DFT results

Q: What does r2SCAN+rVV10 give for rhombohedral BaThAs2 (space group R-3m, no. 166)?
A: The field gradient Vzz (Ba) is -5.72 ×10²¹ V/m², the field gradient's asymmetry (Ba) is 0.00, the quadrupole coupling size (Ba) is 32.7 MHz, the highest NQR line (Ba) is 16.3 MHz, the field gradient Vzz (Th) is 7.05 ×10²¹ V/m² and the field gradient's asymmetry (Th) is 0.00.